Q: What does r²SCAN+U give for Mn2AcTlO6 in Imm2, #44?
A: The ρλ figure of merit along the worst transport axis is 30.3 ×10⁻¹⁶ Ω m² and the transport spin polarisation is 71 %.